DFT results

- tetragonal ordered PtS0.5Se0.5 (P-4m2, #115), -2% uniaxial strain along [110]: PET-OMAD-S (machine-learned potential) lowest optical-branch frequency at the BZ center (negative for an imaginary mode) 94.58 1/cm
- orthorhombic As2B3InSb2 (Amm2, #38): GGA-PBEsol lowest optical-branch frequency at the BZ center (negative for an imaginary mode) 30.33 1/cm
- orthorhombic K3ORb3Se2 (Fmm2, #42), on the lattice of Rb3K3OTe2: GGA-PBEsol lowest optical-branch frequency at the BZ center (negative for an imaginary mode) -46.94 1/cm
- tetragonal AgIrTi4 (P4/mmm, #123), at 2 GPa: r²SCAN lowest optical-branch frequency at the BZ center (negative for an imaginary mode) 88.44 1/cm
- LiTaRuSi (F-43m): GGA-PBEsol lowest optical-branch frequency at the BZ center (negative for an imaginary mode) 213.1 1/cm, ε∞ (isotropic average) 21.22, lattice thermal conductivity (κxx + κyy + κzz)/3 at room temperature 28.42 W/(m K), isotopically pure lattice thermal conductivity κ_pure at room temperature, averaged over x, y and z 29.29 W/(m K), orientationally averaged refractive index in the long-wavelength limit 4.606, birefringence (ne − no) 0.000
- tetragonal Ba3Lu2O7 (I4/mmm, #139): HSE lowest optical-branch frequency at the BZ center (negative for an imaginary mode) 33.18 1/cm
- CaSc2Ru (P4/mmm): PET-OMat-S (machine-learned potential) lowest optical-branch frequency at the BZ center (negative for an imaginary mode) 78.59 1/cm
- trigonal BaF6NiZn (P312, #149): HSE lowest optical-branch frequency at the BZ center (negative for an imaginary mode) 82.31 1/cm
- rhombohedral K3PS3 (R3m, #160): GGA-PBEsol lowest optical-branch frequency at the BZ center (negative for an imaginary mode) 69.54 1/cm
- tetragonal Au2HfSr (P4/mmm, #123): GGA-PBEsol lowest optical-branch frequency at the BZ center (negative for an imaginary mode) 67.65 1/cm
- tetragonal CHf3N2Zr (I4mm, #107): MACE-MPA-0 (machine-learned potential) lowest optical-branch frequency at the BZ center (negative for an imaginary mode) 110.5 1/cm
- tetragonal HgSe2Sn (P4/mmm, #123): GGA-PBEsol lowest optical-branch frequency at the BZ center (negative for an imaginary mode) 31.65 1/cm